Calculated properties

reaction AlH(N(CH3)2)2* → AlH(N(CH3)2)* + N(CH3)2* on Al/Rh-terminated RhAl(110)
functional: harmonic transition-state theory on r2SCAN+rVV10//rev-vdW-DF2
remark: the same calculation in rev-vdW-DF2 missed its lab check on barriers
log10 k$_{fwd}$ (s⁻¹) at 200 °C: 5.7
log10 k$_{fwd}$ (s⁻¹) at 300 °C: 7.2
log10 k$_{fwd}$ (s⁻¹) at 400 °C: 8.2
log10 of the backward rate constant in site⁻¹ s⁻¹ at 300 °C and unit coverages: 9.6
reactive sticking coefficient at 300 °C (log10): 0.0

wurtzite GaN, F$_{i}$ defect, charge 0, spin 1/2, about Cs symmetry, nucleus: Ga with 1 F at 1.87 Å and 3 N at 1.90 to 1.92 Å, 3.03 Å from the atom with the most spin
functional: DD-PBE0 on HSE06 geometries
remark: this charge is never the stable one
⁶⁹Ga quadrupolar coupling constant C$_{Q}$: 71.1 MHz
atomic spin population (Voronoi partitioning): 0.000 electrons

Σ49 (9-14)[11-2] symmetric tilt grain boundary in bcc Nb
functional: r²SCAN
remark: a lower structure may exist
closest Nb-Nb approach: 2.56 Å

RhO(acac)(a) → RhO(a) + acac(a) on rhodium(111), acac: acetylacetonate
functional: rev-vdW-DF2
remark: this method puts whole depositions too far uphill
reaction energy relative to isolated adsorbed species, without coadsorbate interactions: 0.71 eV

interstitial hydrogen in amorphous indium gallium zinc oxide (In:Ga:Zn = 1:1:2), charge 0, with H bonded to Zn at 1.72 Å, In at 1.85 Å, and 2.42 Å from the nearest O
functional: r²SCAN
remark: a learned potential made the glass
Bader charge of H: -0.36 e

an extra Na atom in amorphous Na2Si2O5, Fermi level at mid-gap
functional: PBEsol on r2SCAN geometries
remark: not checked against measurements; a learned potential made the glass
preferred charge state: 1 e

pristine α-Al$_{2}$O$_{3}$(0001), O atom (in C5HF6O2; bonded to C, and to Al of the surface; one of 2 alike) of reacted hexafluoroacetylacetone (enol) (split into C5HF6O2 (on Al) and H (on O)), coverage 0.73 per nm²
functional: r2SCAN+rVV10
remark: other products may be lower
interatomic distance between bonded O and C atoms: 1.27 Å
interatomic distance of the O-Al bond (adsorbate to substrate): 1.84 Å
height above the topmost non-hydrogen atom of the adsorbate-free surface: 2.1 Å

amorphous InGaZnO4 with 6.9 OH per nm², etch step *Ga + *OH + HF(g) + HF(g) → *Ga-F + HF(g) + H2O(g) (HF turning OH into H2O, with a second HF as the proton's relay, with its F going to Ga), 1.16 nm² cell
functional: r2SCAN+rVV10
remark: one patch of a glass that a learned potential made; the saddle covers only a later part of the step; the surface is metastable, as it has a lower form
zero-point vibrational energy correction to the reaction barrier from the path's starting geometry: 0.02 eV
ΔZPE‡ (separated reactants → TS): 0.18 eV

amorphous In-Ga-Zn oxide (In:Ga:Zn = 10:1:1), O atom (bonded to 4 In at 2.07 to 2.30 Å), defect-free, quenched sample 2
functional: r2SCAN with semicore states
remark: such values missed their lab check; a learned potential made the glass
electric quadrupole coupling constant C_Q of the O-17 nucleus: 1.33 MHz

zinc-blende AsB, Mo$_{B}$ defect, charge +1, 2 unpaired electrons
functional: r²SCAN
molybdenum–arsenic distance for the 4 closest arsenic neighbors: 2.37 Å
Mo–As bond-stretching stiffness for each of the 4 As atoms closest to Mo: 15.0 eV/Å²

amorphous Ga$_{2}$O$_{3}$, Ga atom (bonded to 5 O; 2.44 Å from the defect) at interstitial H (charge +1; as a hydroxyl; nearest metals Ga at 2.4 Å, Ga at 2.5 Å, Ga at 3.0 Å, Ga at 3.3 Å and Ga at 3.4 Å)
functional: LAK on r2SCAN geometries
remark: such values missed their lab check; a learned potential made the glass
gallium-71 quadrupolar coupling C_Q: 11.9 MHz

(2×1)-reconstructed Si(100) surface with each dimer atom capped by one H, Hf atom (in Cl3Hf; bonded to 3 Cl, and to Si of the surface) of the adsorbed product of the step Si-H* + HfCl4 → Si-HfCl3* + HCl, coverage 0.85 per nm²
functional: r2SCAN ΔSCF on r2SCAN+rVV10 geometries
remark: not checked against measurements; the product may have lower forms; less sure, as electrons probably drifted into a level that the hole pulls down; less sure for a transition metal in a compound
ΔBE(Hf 4f7/2) vs. gas-phase HfCl$_{4}$ (reference Hf bonded to 4 Cl): -2.64 eV
final-state effect on the Hf 4f7/2 core-electron binding energy shift from Hf bonded to 4 Cl in gaseous HfCl$_{4}$: -2.19 eV

tetragonal (P42/nmc) ZrO$_{2}$ co-doped with 6.25 at.% Y and 6.25 at.% Nb (cation basis), stress-free, one quasi-random Zr28Y2Nb2O64 cell
functional: r2SCAN+rVV10
remark: this method missed its lab check
total energy difference with respect to the polar Pca2_1 polymorph: 10.3 meV per formula unit

aqueous cleavage of the Ga-N bond of [Ga(OH)3-NH2]⁻ (a cluster model of GaN in an alkali) by acid hydrolysis with H3O⁺, 3 further explicit waters, etchant at 1 mol/L, hydrolysis
functional: PBE0-D3(BJ)/SMD//B3LYP-D4
remark: this method missed its lab check; the change with temperature is unreliable; the metal has fewer neighbors than in many solids, so may react far more easily than its film; the metal may hold too few waters; ωB97M-V's barriers on metals are below measured ones
log10 of the Eyring rate constant per bond (s⁻¹) at 80 °C and 1 M etchant: 6.7
log10 of the Eyring rate constant per bond (s⁻¹) at 160 °C and 1 M etchant: 7.9

Si$_{0.5}$Ge$_{0.5}$(100) passivated with OH on the Si end and H on the Ge end of every dimer, switching sides from one dimer to the next in the row, surface O atom (bonded to Si, and to Hf of the adsorbate; level with the adsorbate-free surface's top heavy atom) beside the adsorbed product of the step O-H* + Hf(NMe2)4 → O-Hf(NMe2)3* + HNMe2, coverage 0.82 per nm²
functional: PBEsol ΔSCF on r2SCAN+rVV10 geometries
remark: its lab check passed, but had no case like this; one random arrangement of the alloy; the product may have lower forms
O 1s binding energy (referenced to the vacuum level of the adsorbate-free surface, calibrated to one measured line): 534.95 eV

wurtzite Ga$_{0.75}$Sc$_{0.25}$N with 16.7% Al on the cation sublattice, stress-free, one quasi-random Ga28Sc12Al8N48 cell
functional: DFT-LDA
remark: the same calculation in r2SCAN+rVV10 missed its lab check
ε$_{∞}$,⊥: 5.83
ε∞ (E ∥ c): 6.02

0°-aligned H-MoTe$_{2}$ bilayer undergoing interlayer slip from AbA BcB to AbA CaC, at +2% biaxial strain, sites lettered from the bottom, anions in capitals
functional: DFT-LDA
remark: not checked against measurements
monolayer (1L) 2D stiffness C11: 82.3 N/m
monolayer (1L) 2D stiffness C12: 18.5 N/m

wurtzite GaN with 33.3% Gd on the cation sublattice, (0001) film at 0% biaxial strain, one quasi-random Ga32Gd16N48 cell
functional: r2SCAN+rVV10
remark: not checked against measurements
unit-cell parameter a: 3.404 Å
c-axis lattice constant: 5.354 Å

decomposition of surface-bound CH$_{3}$C(O)O to surface-bound CH$_{2}$C(O)O and hydrogen adatom on Ru(10$\bar{1}$5)
functional: harmonic transition-state theory on optB88-vdW//rev-vdW-DF2
remark: the same calculation in rev-vdW-DF2 missed its lab check on barriers
log10 k$_{fwd}$ (s⁻¹) at 200 °C: 1.8
log10 k$_{fwd}$ (s⁻¹) at 300 °C: 3.6
log10 k$_{fwd}$ (s⁻¹) at 400 °C: 4.8
log10 of the backward rate constant in site⁻¹ s⁻¹ at 300 °C and unit coverages: 6.0

anatase TiO$_{2}$ supercell of 8 formula units with 1 Zn and 2 Ta substituting for Ti, lowest arrangement found, stress-free, space group Cm
functional: r2SCAN+rVV10
remark: not checked against measurements
⟨Ta–X⟩ bond length: 1.972 Å
d$_{min}$ of Ta bonds: 1.910 Å
effective coordination number of Ta: 5.8
maximum atomic displacement of Ta relative to its ideal position: 0.07 Å
⟨Ti–X⟩ bond length: 1.947 Å
d$_{min}$ of Ti bonds: 1.858 Å

H* on Co(0001)
functional: rev-vdW-DF2
d$_{min}$(H–Co), adsorbate H to surface Co: 1.74 Å

the gas-phase reaction CuF → Cu + F
functional: a collision-limit estimate on ωB97M(2)//PBE0-D3(BJ)
remark: not checked against measurements
log10 of an upper bound on the high-pressure rate constant in s⁻¹ at 200 °C: -30.0
log10 of an upper bound on the high-pressure rate constant in s⁻¹ at 300 °C: -22.1
log10 of an upper bound on the high-pressure rate constant in s⁻¹ at 400 °C: -16.6

CCC(C)O adsorbed on the Mo (321) facet
functional: r2SCAN+rVV10//rev-vdW-DF2
remark: the same calculation in rev-vdW-DF2 missed its lab check
formation energy (gas-phase references: CH$_{4}$, H$_{2}$O, H$_{2}$): 4.12 eV

monoclinic HfO2 in P21/c, Al on Hf's site next to N on O's site, charge +1, spin 1/2, on the O site with 3 Hf at a mean 2.08 Å, about C1 symmetry, nucleus: Al with 4 O at 1.86 to 1.89 Å and 1 N at 1.88 Å, part of the defect, 1.88 Å from the atom with the most spin
functional: r2SCAN on HSE06 geometries
remark: this charge is never the stable one
²⁷Al nuclear quadrupole coupling constant (NQCC): -10.4 MHz
atomic spin population (Voronoi partitioning): -0.003 electrons

gas-phase reaction ReCp(CO)2(NH3) → ReCp(CO)(NH3) + CO
functional: ωB97M(2)//PBE0-D3(BJ)
remark: not checked against measurements
bond-breaking enthalpy at 298 K: 267.1 kJ/mol

gas-phase insertion Co(tmeda)Cl2 + SiCl2 → Co(SiCl3)(tmeda)Cl, tmeda: tetramethylethylenediamine
functional: ωB97X-D3(BJ)
r(Co···Cl) in the product (cleaved bond): 3.79 Å
MBO(Co···Cl) for the cleaved bond in the product: 0.03
length of the newly formed Co–Si bond in the product: 2.38 Å
MBO(Co–Si) for the new bond in the product: 0.87
length of the newly formed Si–Cl bond in the product: 2.07 Å
MBO(Si–Cl) for the new bond in the product: 1.13

amorphous TiO2 with 4.1 OH per nm², tetrakis(dimethylamido)titanium adsorbed on a full inhibitor layer of (dimethylamino)trimethylsilane (bound by SiMe3(NMe2) + H* → SiC3H9* + C2H7N; 3.4 per nm²), less one molecule per cell,, 1.46 nm² cell, gas at 10 Pa
functional: transition-state theory on HSE06-D3(BJ)//r2SCAN+rVV10
remark: not checked against measurements; one patch of a glass that a learned potential made; with estimated vibrations
log10 θ$_{eq}$ of the intact molecule at 250 °C, neglecting reactions: -7.2

gas-phase reaction e + HfBr$_{3}$ → HfBr$_{2}$ + Br⁺ + 2e
functional: ωB97M-V//ωB97X-D3(BJ)
remark: not checked against measurements; spin-contaminated
thermodynamic threshold (T = 0 K): 15.99 eV

gaseous ZrCl2(OEt), name: dichloro(ethoxo)zirconium
functional: ωB97X-D3(BJ)
net atomic charge of zirconium in the Hirshfeld scheme: 0.61 e
Hirshfeld atomic charge of each Cl: -0.23 e
Hirshfeld charge of the OEt ligand: -0.14 e
integrated spin density on the Zr atom (Hirshfeld partitioning): 0.96
spin population (Hirshfeld) of each chlorine atom: 0.01
Hirshfeld spin population on the ethoxy ligand: 0.01

rutile TiO$_{2}$ with 1 Ti replaced by Al and 1 interstitial hydrogen in a supercell of 8 formula units, lowest arrangement found, (110) film clamped to the lattice of MoO2, space group P1, the ideal rutile cell's axes a ≤ b
functional: PBEsol on r2SCAN+rVV10 geometries
remark: this method missed its lab check
ion-clamped dielectric constant in the a direction: 5.74
high-frequency dielectric constant along b: 5.89
optical permittivity ε$_{∞}$ along c: 7.19

gaseous Mn(OAc), name: (acetato)manganese
functional: r2SCAN-D4//ωB97X-D3(BJ)
remark: the quintet is spin-contaminated, so the true gap may differ much
spin-state electronic energy gap (quintet minus septet): 0.85 eV

CsCl-type AgZn, r2SCAN structure
functional: r2SCAN + spin-orbit coupling
average Fermi velocity: 15.5 ×10⁵ m/s